Cu3 Hg2 In3 Te8 in P-4 | HSE06 hybrid DFT | formation energy -0.39 eV/atom